The O_N–Si_N center in beta-Si3N4 in #176 (charge 0, on the N site with 3 Si at 1.73 to 1.74 Å, atom: N with 3 Si at 1.72 to 1.75 Å, 2.8 Å from the defect) was studied in r²SCAN, where its Bader charge of N (ground state) equals -2.31 e and its change in the Bader charge of N (from the perfect crystal) equals 0.00 e.
Within r²SCAN, the Mg_Al–V_N center in AlN (charge state 0) (remark: the vacancy's electrons may be shared out unevenly) is found to have a Bader charge of N (mean over 2 atoms 3.7 Å from the defect's centre) of -2.40 e and a Bader charge of Al (mean over 2 atoms 3.7 Å from the defect's centre) of 2.40 e.
Within r²SCAN, a Sb_Ga center in GaN (charge state +2) is found to have a Bader charge of N (mean over 4 atoms 2.0 Å from the defect's centre) of -1.57 e, a Bader charge of N (one atom 3.2 Å from the defect's centre) of -1.62 e, a Bader charge of Ga (mean over 3 atoms 3.2 Å from the defect's centre) of 1.62 e and a Bader charge of Ga (mean over 9 atoms 3.3 Å from the defect's centre) of 1.62 e.
An N atom (in C6H18N3Si; bonded to 2 C and Si; accepting an H bond from O) of the adsorbed product of the step O-H* + SiH(NMe2)3 → O-Si(NMe2)3* + H2 on α-cristobalite SiO2(101) with 4.9 single silanols per nm² (coverage 0.61 per nm²) was studied in r²SCAN on r²SCAN+rVV10 geometries (remark: the product may have lower forms), where its Bader charge of N (ground state) equals -1.51 e, its Bader charge of N (with the core hole, counting its charge) equals -1.32 e and its adsorbate's gain of Bader electrons with the core hole (which overstates the charge transfer) equals 0.12.